The neutral sulfur vacancy (V_S) (site 2 of 5) in hafnium zirconium tantalum sulfide Hf₂Zr₂TaS₁₀ (space group No. 164) (45-atom cell, from the pure elements) was studied in r2SCAN meta-GGA (remark: doubtful: it includes the strain energy of another functional's geometry), where its E_f equals 2.53 eV.